Simulation summary

According to HSE06, Ba2CuIO6 in I4/mmm has a theoretical band gap of 0.00 eV.
At the HSE06 level, Mg30NiO32V in P4/mmm shows a theoretical band gap of 2.93 eV.
At the HSE06 level, Br6CaCsU in P-31c shows a theoretical band gap of 3.33 eV.
At the r2SCAN+rVV10 level, AlAuMg2Se4 in I-42m shows a theoretical band gap of 1.68 eV.
According to HSE06, Ba4FeO8Ru in Cmmm has a theoretical band gap of 2.18 eV.
According to HSE06, F6MgPbZn in P-31c has a theoretical band gap of 6.16 eV.
At the HSE06 level, AlBaBiO4 in P2_1/m shows a theoretical band gap of 4.13 eV.
According to r2SCAN, Sc6MgAl2 in P42/mnm has a theoretical band gap of 0.00 eV.
At the r2SCAN level, Cr5KSe8 in C2/m shows a theoretical band gap of 0.49 eV.
According to HSE06, PbSnS2 in Pmc21 has a theoretical band gap of 1.18 eV. In experiments on PbSnS2 (Pnma), the optical gap is 1.05 eV.
At the r2SCAN+U level, Br5FRb2U in Cm shows a theoretical band gap of 1.90 eV.
At the r2SCAN level, Ir3Sc2Si5 in Ibam shows a theoretical band gap of 0.00 eV.
According to r2SCAN, Al2InSc2 in P4/mbm has a theoretical band gap of 0.00 eV.
According to HSE06, Co2GeNi in P4/mmm has a theoretical band gap of 0.00 eV.
At the HSE06 level, Ba3Nb5O12Zr in P4/nmm shows a theoretical band gap of 0.00 eV.
At the HSE06 level, K3O8P2Sc in P-3 shows a theoretical band gap of 6.39 eV.
According to HSE06, Cl2Cu2FeO in Cmc2_1 has a theoretical band gap of 2.49 eV.
At the HSE06 level, Br4CaLa in C2/c shows a theoretical band gap of 0.00 eV.
According to HSE06, Na2PuSe4Sn in P2/m has a theoretical band gap of 0.00 eV.
At the HSE06 level, AgCaF3 in Pnma shows a theoretical band gap of 4.22 eV.
According to HSE06, Ge2PdPtTi2 in Pm has a theoretical band gap of 1.18 eV.
According to r2SCAN+U+rVV10, AgCl4CoCs in P2_1/m has a theoretical band gap of 2.92 eV.
At the HSE06 level, MgRb2Se4Sn in I-42m shows a theoretical band gap of 2.95 eV.
According to r2SCAN, Pd9CuGa2 in P4/mmm has a theoretical band gap of 0.00 eV.
At the HSE06 level, BaH9Tc in P6_3/mmc shows a theoretical band gap of 4.50 eV.
According to GW (G₀W₀@r2SCAN), Ca2O4V in Pbam has a theoretical band gap of 2.31 eV.
According to r2SCAN, Ir2RhZr in P4/mmm has a theoretical band gap of 0.00 eV.
According to HSE06, InO4P in Pnma has a theoretical band gap of 4.87 eV. As measured, InO4P (orthorhombic, Cmcm) has a band gap of 4.5 eV.
According to HSE06, Pt2SnSr2 in Immm has a theoretical band gap of 0.00 eV.
At the r2SCAN level, AlCr4Mo in F-43m shows a theoretical band gap of 0.00 eV.
At the HSE06 level, AcH3O3 in P6_3/m shows a theoretical band gap of 5.06 eV.
According to HSE06, C30H36S4 in P-1 has a theoretical band gap of 2.19 eV.